With r2SCAN meta-GGA, we obtain for TeSe3O (#1) (remark: signs depend on the cell's orientation) a SHG coefficient d32 of 11.0 pm/V, a SHG coefficient d31 of 8.47 pm/V, a SHG coefficient d12 of -4.24 pm/V and a SHG coefficient d22 of -1.09 pm/V.

With r2SCAN meta-GGA, we obtain for beta-K2Hg3Ge2S8 (remark: signs depend on the cell's orientation) a SHG coefficient d16 of -12.8 pm/V, a SHG coefficient d23 of 7.79 pm/V, a SHG coefficient d14 of -3.19 pm/V and a SHG coefficient d22 of -1.05 pm/V.

With r2SCAN meta-GGA, we obtain for wurtz-stannite Cu2HgSiS4 (remark: signs depend on the cell's orientation) a SHG coefficient d33 of -30.0 pm/V, a SHG coefficient d31 of 22.0 pm/V and a SHG coefficient d32 of 0.82 pm/V.

Calculations on BiCd4O(BO3)3 (#8) with r2SCAN meta-GGA (remark: signs depend on the cell's orientation) yield a SHG coefficient d12 of 2.72 pm/V, a SHG coefficient d11 of -2.66 pm/V, a SHG coefficient d31 of -2.42 pm/V, a SHG coefficient d32 of 2.13 pm/V, a SHG coefficient d33 of -0.17 pm/V and a SHG coefficient d13 of -0.13 pm/V.

With r2SCAN meta-GGA, we obtain for calcium hexafluoroarsenate (Ca(AsF6)2) (#115) (remark: signs depend on the cell's orientation) a SHG coefficient d31 of -0.32 pm/V.

With r2SCAN meta-GGA, we obtain for YAgS2 (#156) (remark: signs depend on the cell's orientation) a SHG coefficient d22 of -8.35 pm/V, a SHG coefficient d33 of 5.44 pm/V and a SHG coefficient d31 of 1.47 pm/V.

Calculations on Ca4Bi6O13 (Amm2) with r2SCAN meta-GGA (remark: signs depend on the cell's orientation) yield a SHG coefficient d32 of 4.17 pm/V, a SHG coefficient d33 of 1.71 pm/V and a SHG coefficient d31 of -0.86 pm/V.

Calculations on KTbP4O12 (#4) with r2SCAN meta-GGA (remark: signs depend on the cell's orientation) yield a SHG coefficient d22 of -0.27 pm/V, a SHG coefficient d23 of 0.24 pm/V, a SHG coefficient d16 of 0.10 pm/V and a SHG coefficient d14 of -0.09 pm/V.

Calculations on strontium dodecaaluminate (SrAl12O19) (#186) with r2SCAN meta-GGA (remark: signs depend on the cell's orientation) yield a SHG coefficient d33 of -0.14 pm/V and a SHG coefficient d31 of 0.07 pm/V.

Calculations on La3AgSnS7 (P63) with r2SCAN meta-GGA (remark: signs depend on the cell's orientation) yield a SHG coefficient d31 of 6.27 pm/V and a SHG coefficient d33 of -3.79 pm/V.

Calculations on Cu6SnWS8 (#216) with r2SCAN meta-GGA (remark: signs depend on the cell's orientation) yield a SHG coefficient d14 of 13.4 pm/V.

Calculations on InAsO3 (R3m) with r2SCAN meta-GGA (remark: signs depend on the cell's orientation) yield a SHG coefficient d33 of 6.24 pm/V, a SHG coefficient d22 of 0.98 pm/V and a SHG coefficient d31 of -0.51 pm/V.

With r2SCAN meta-GGA, we obtain for Be2Sn2As3P (#5) (remark: signs depend on the cell's orientation) a SHG coefficient d23 of -38.2 pm/V, a SHG coefficient d16 of 30.1 pm/V, a SHG coefficient d14 of -23.1 pm/V and a SHG coefficient d22 of -4.42 pm/V.

With r2SCAN meta-GGA, we obtain for Mg2InSbN4 (#31) (remark: signs depend on the cell's orientation) a SHG coefficient d33 of 2.70 pm/V, a SHG coefficient d32 of 2.51 pm/V and a SHG coefficient d31 of 1.41 pm/V.

With r2SCAN meta-GGA, we obtain for ScInTe3 (#36) (remark: signs depend on the cell's orientation) a SHG coefficient d33 of -73.5 pm/V, a SHG coefficient d31 of 66.2 pm/V and a SHG coefficient d32 of 27.9 pm/V.

With r2SCAN meta-GGA, we obtain for BaSrMgSbP (#36) (remark: signs depend on the cell's orientation) a SHG coefficient d33 of -30.7 pm/V, a SHG coefficient d31 of 0.48 pm/V and a SHG coefficient d32 of 0.36 pm/V.